Crystal	Space group	System	Method	Remark	Result
tetragonal Mg2GeSiAs4	I-4	-	GGA-PBEsol	-	compression modulus 59 GPa
trigonal Ga6P3As2Sb	P3m1	-	LDA	-	volume 22 A^3/atom
monoclinic KGeTaO5	C2/c	-	GGA-PBEsol	-	E_form -2.3 eV/atom
tetragonal AlIn3Te4 (aluminum indium telluride)	I422	-	LDA	-	volume 29 A^3/atom
monoclinic LaCN2Br	P21/m	-	PET-OMAD-S (machine-learned potential)	-	volume 17 A^3/atom
monoclinic strontium tungstate (SrWO4)	P2/c	-	HSE	-	computed minimum direct band gap 5.000 eV
monoclinic ScAlBi2O6 (scandium aluminum bismuth oxide)	Cm	-	r²SCAN	-	average ε_∞ 5.117; n_avg (long-wavelength limit, mean over directions) 2.262
rhombohedral tungsten telluride (WTe2)	R3m	-	r2SCAN+rVV10	without LO-TO splitting	highest optical phonon frequency at Γ 244 cm^-1
monoclinic Hg2CdSTe2	Cm	-	PET-MAD-S 1.6 (machine-learned potential)	-	volume 32 A^3/atom
rhombohedral BaCrF6 (barium chromium fluoride)	R-3m	biaxial ε_∥ = +0.5%, (0001) plane	r2SCAN+rVV10	-	highest spin moment of any atom 1.780 Bohr magnetons; strain energy per atom 0.345 meV/atom; average in-plane stress (tensile positive) 0.725 GPa
orthorhombic HgAs2 (mercury arsenide)	Pna21	-	r²SCAN	doubtful	average ε_∞ 14.96; n_avg (long-wavelength limit, mean over directions) 3.868
orthorhombic Al3VO4Cl4	Fmm2	lattice parameters set to Sc3VO4Cl4 values	r2SCAN+D3(BJ)	-	mean nearest-neighbour (NN) spacing 2.105 Å; average distance from the Al site to its 4 nearest neighbors 1.996 Å
In4GaP3Sb2	R3m	-0.8% biaxial strain in the (11-20) plane	r²SCAN	-	volume 28 A^3/atom
trigonal HfTiVN3 (hafnium titanium vanadium nitride)	P3m1	-	WC	-	volume 10 A^3/atom
orthorhombic Ca2SnTe3 (calcium tin telluride)	Immm	-	HSE	-	computed minimum direct band gap 1.625 eV
cubic Cu-In compound Cu7In	Fm-3m	lattice parameters set to Pt7In values	LDA (VWN)	-	computed band gap E_g 0.0 eV
orthorhombic In2Al3As3Sb2	Imm2	-	SevenNet-0 (machine-learned potential)	-	E_form -0.3 eV/atom
orthorhombic Al2Se2Te	Immm	-	HSE	-	volume 24 A^3/atom
monoclinic In2Ga2NAs3	Cm	-	optB86b-vdW	doubtful: it includes the strain energy of another functional's geometry	ΔE_mix vs. Cm Ga4NAs3 and Cm In4NAs3 -18.41 meV/atom
orthorhombic K2NaLiSSe	Pmm2	biaxial ε_∥ = +1%, (100) plane	vdW-DF-C09	-	computed minimum direct band gap 2.563 eV
Ti4PtZn	Cmmm	on the lattice of Hf4PtZn	PBEsol+DMFT	-	maximum PM-phase persistent d-shell moment 0.206 Bohr magnetons; maximum instantaneous local moment of a d shell 1.694 Bohr magnetons; mass enhancement factor 1.217
tetragonal Cd3Al2O6 (cadmium aluminum oxide)	I4/mmm	at p = 6 GPa	GGA-PBEsol	-	volume 11 A^3/atom
cubic HgPb3S4 (mercury lead sulfide)	P-43m	-	r²SCAN	doubtful: the cell and its end members may not have kept one structure	ΔE_mix vs. F-43m HgS and F-43m PbS 28.97 meV/atom
rhombohedral In-Cu-Sn compound InCu2Sn4	R-3m	-	GGA-PBEsol	-	compression modulus 66 GPa
orthorhombic Mn2PtB2 (manganese platinum boride)	Cmmm	-	r²SCAN	without LO-TO splitting	highest optical phonon frequency at Γ 812 cm^-1
monoclinic Hf2TiS5Se	Cm	uniaxial strain ε = +4.5% along [100]	HSE06+D3(BJ)	-	volume 21 A^3/atom
monoclinic Ag3As11 (silver arsenide)	Cm	biaxial ε_∥ = +1%, (001) plane	r²SCAN	-	computed band gap E_g 0.5 eV
Rh4Ni	Immm	-	mBEEF	doubtful: it includes the strain energy of another functional's geometry	E_form 0.0 eV/atom
trigonal Cs2RbI3 (cesium rubidium iodide)	P-3m1	-	AM05	doubtful: it includes the strain energy of another functional's geometry	E_form -1.6 eV/atom
tetragonal RbNaMg2Sb2 (rubidium sodium magnesium antimonide)	P4mm	-	GGA-PBEsol	doubtful	static dielectric constant 15
orthorhombic iron(III) tantalate (FeTaO4)	F222	-	r2SCAN+rVV10	-	volume 12 A^3/atom
Sn3Pb2Si3	P3m1	+1% biaxial strain in the (10-10) plane	GGA-PBEsol	doubtful: the k-mesh, or the interpolation on it, may be too coarse	average in-plane stress (tensile positive) 0.826 GPa